{"compound": "Ga₁₅PtSe₄₀", "space_group": "P1", "method": "r2SCAN+rVV10", "bulk modulus [GPa]": 19}
{"compound": "Eu2Ru2O7", "space_group": "Fd-3m", "method": "r²SCAN", "bulk modulus [GPa]": 181}
{"compound": "MgPd4Au4", "space_group": "I4/mmm", "method": "r²SCAN", "bulk modulus [GPa]": 156}
{"compound": "Al₂Ni₃Ti", "space_group": "P-3m1", "method": "PBEsol", "bulk modulus [GPa]": 178}
{"compound": "BaPtSi2", "space_group": "Pmmn", "method": "r²SCAN", "bulk modulus [GPa]": 74}
{"compound": "C₅HfTa₅", "space_group": "Cm", "method": "r²SCAN", "bulk modulus [GPa]": 271}
{"compound": "AuIn", "space_group": "Pnma", "method": "r²SCAN", "bulk modulus [GPa]": 85}
{"compound": "La₂O₄Zn", "space_group": "P4₂/ncm", "method": "r²SCAN", "bulk modulus [GPa]": 133}